| Crystal | Symmetry | System | Theory | Remark | Result |
|---|---|---|---|---|---|
| Ba2AuP | Fm-3m | - | PBEsol | doubtful | static permittivity 38.2 |
| ordered Mg₀.₅Zn₀.₅Se | R3̄m, no. 166 | under biaxial strain of -1% in the (0001) plane | PBEsol | without LO-TO splitting | top optical phonon 274 cm-1 |
| AlNiP | I4/mmm, no. 139 | - | PET-OMat-S (machine-learned potential) | - | elastic constant C44 14.69 GPa; Poisson's ratio (Hill average) 0.386 |
| Zr₈Fe₃Ni | P422, no. 89 | - | WC | - | density of states within about 0.4 eV of the Fermi level 1.112 states/eV per atom |
| CsRbAu2O4 | Amm2 | at 3 GPa | HSE06 | - | computed band gap 3.30 eV |
| ZnSiN2 | R-3m | - | PET-OMat-S (machine-learned potential) | - | bulk modulus 220 GPa |
| Sc₂BiSbO₈ | Cmmm, no. 65 | - | PBEsol | - | energy of formation -2.25 eV/atom |
| Ba₄SbBiO | I4mm, no. 107 | - | PBEsol | - | mean electron mass 0.16 m_e |